Simulation summary

formula & case & theory & remark & result \\
\hline
amorphous oxide with a metal composition of In:Ga:Zn = 1:1:4 & O atom (bonded to 2 Ga and 2 Zn at 1.87 to 2.12 Å), defect-free, quenched sample 2 & LAK on r2SCAN geometries & such values missed their lab check; a learned potential made the glass & electric quadrupole coupling constant C_Q of the O-17 nucleus 2.81 MHz \\
amorphous InGaZnO4 of low density (4.75 g/cm³) & O atom (bonded to 1 In and 2 Ga at 1.83 to 2.18 Å), defect-free, quenched sample 8 & HSE06 on r2SCAN geometries & such values missed their lab check; a learned potential made the glass & electric quadrupole coupling constant C_Q of the O-17 nucleus 5.96 MHz \\
amorphous oxide with a metal composition of In:Ga:Zn = 2:1:1 & O atom (bonded to 3 In and 1 Ga at 1.91 to 2.40 Å), defect-free, quenched sample 1 & HSE06 on r2SCAN geometries & such values missed their lab check; a learned potential made the glass & electric quadrupole coupling constant C_Q of the O-17 nucleus 2.94 MHz \\
amorphous oxide with a metal composition of In:Ga:Zn = 2:1:2 & O atom (bonded to 3 In and 1 Zn; to 2 In and 1 Zn without the defect; 3.89 Å from the defect) at an O vacancy holding one H (charge +1; as H on metal; the missing O was bonded to 1 In and 2 Ga; nearest metals Ga at 2.1 Å, Ga at 2.4 Å, In at 2.7 Å, Zn at 3.2 Å and Zn at 3.2 Å) & HSE06 on r2SCAN geometries & such values missed their lab check; a learned potential made the glass & electric quadrupole coupling constant C_Q of the O-17 nucleus -2.11 MHz \\
amorphous oxide with a metal composition of In:Ga:Zn = 4:2:3 & O atom (bonded to 2 In and 1 Ga; 2.64 Å from the defect) at an O vacancy holding two H (charge +2; as one H on metal and a hydroxyl; the missing O was bonded to 4 In; nearest metals In at 2.1 Å, In at 2.3 Å, In at 2.6 Å, In at 2.6 Å and In at 3.3 Å) & HSE06 on r2SCAN geometries & such values missed their lab check; a learned potential made the glass & electric quadrupole coupling constant C_Q of the O-17 nucleus 4.07 MHz \\
amorphous gallium zinc oxide with an atomic Ga:Zn ratio of 5:1 & O atom (bonded to 3 Ga; 3.16 Å from the defect) at an O vacancy holding one H (charge -1; as H on metal; the missing O was bonded to 2 Ga and 1 Zn; nearest metals Ga at 1.2 Å, Ga at 1.8 Å, Zn at 2.5 Å, Ga at 3.3 Å and Ga at 3.3 Å) & r2SCAN meta-GGA & such values missed their lab check; a learned potential made the glass; metals trap two of the electrons, and in HSE06 such forms are almost never as stable as charge +1 & electric quadrupole coupling constant C_Q of the O-17 nucleus 3.47 MHz; asymmetry η$_{Q}$ of the quadrupole coupling tensor 0.36 \\
amorphous oxide with a metal composition of In:Ga:Zn = 4:1:1 & O atom (bonded to 2 In, 1 Ga and 1 Zn; 2.96 Å from the defect) at an O vacancy holding one H (charge -1; as H on metal; the missing O was bonded to 2 In, 1 Ga and 1 Zn; nearest metals Zn at 1.8 Å, In at 1.8 Å, Zn at 2.5 Å, In at 2.7 Å and In at 3.5 Å) & HSE06 on r2SCAN geometries & such values missed their lab check; a learned potential made the glass; it may ionize in a larger cell; metals trap two of the electrons, and in HSE06 such forms are almost never as stable as charge +1 & electric quadrupole coupling constant C_Q of the O-17 nucleus 2.68 MHz \\
amorphous oxide with a metal composition of In:Ga:Zn = 1:1:2 & O atom (bonded to 1 In and 3 Zn; to 1 In and 2 Zn without the defect; 2.76 Å from the defect) at interstitial H (charge -1; as a hydroxyl; nearest metals Zn at 2.4 Å, Zn at 2.4 Å, Zn at 2.5 Å, Ga at 2.8 Å and In at 3.0 Å) & LAK on r2SCAN geometries & such values missed their lab check; a learned potential made the glass; it may ionize in a larger cell; metals trap two of the electrons, and in HSE06 such forms are almost never as stable as charge +1 & electric quadrupole coupling constant C_Q of the O-17 nucleus 3.77 MHz \\